Simulation summary

rigid-ion Morse (force field) gives Mg2GeSnO6 in R3 a wavenumber of the lowest-lying optical phonon at the Brillouin zone centre (negative if imaginary) of 179.6 cm-1.
vdW-DF-cx predicts that LaOBiS2 in P4/nmm (+1.5% uniaxial strain along [110]) has a wavenumber of the lowest-lying optical phonon at the Brillouin zone centre (negative if imaginary) of 22.96 cm-1.